crystal	space group	theory	remark	net magnetic moment [μB/atom]
ScCuSn	F-43m	DFT (r2SCAN)	-	0.0
Zr-Rh-Ir-Zn compound Zr2RhIr3Zn2	#224	DFT (r2SCAN)	-	0.0
In-Bi compound InBi3	#129	r²SCAN+rVV10	-	0.0
cesium manganese tin oxide Cs2MnSnO4	#29	r²SCAN+U	-	0.0
zinc-blende ZnS	-	r²SCAN+rVV10	-	0.0
lanthanum cobalt nitride LaCoN	#131	DFT (r2SCAN)	-	0.0
Al2O3	R3m	hybrid DFT (HSE06)	-	0.0
lead manganese oxide Pb2Mn3O8	#198	DFT (r2SCAN)	the magnetic order is undecided	0.0
Ga2Se5	C2	r²SCANh	-	0.0
Mo2P (dimolybdenum phosphide)	#189	DFT (r2SCAN)	-	0.0
iridium tin antimonide Ir3Sn2Sb	#189	DFT (r2SCAN)	-	0.0
MgCu5Cd4	P4/mmm	DFT (r2SCAN)	-	0.0
Hf2NH	#156	DFT (r2SCAN)	-	0.0
Zr4AsN4Br2	#166	r²SCAN+rVV10	-	0.0
lithium magnesium indium sulfide LiMgIn2S4	#74	DFT (r2SCAN)	-	0.0
TbBiV2W2O12	#7	r²SCAN+U	4f moments left out	0.2
RuTeSe	#198	hybrid DFT (HSE06)	-	0.0
RbLi2I2Br	Pmn21	r²SCAN+rVV10	-	0.0
Te4S	C2	r²SCAN+rVV10	-	0.0
LiTi4N4	I4/mmm	DFT (PBEsol)	-	0.0
GeSbSe	#35	r²SCAN+rVV10	-	0.0
Mg-Hf-Ir-Ag compound Mg2HfIr2Ag	#123	DFT (r2SCAN)	-	0.0
NdWN3	Pna21	HSEsol	4f moments left out	0.0
aluminum tin fluoride AlSnF5	#12	DFT (r2SCAN)	-	0.0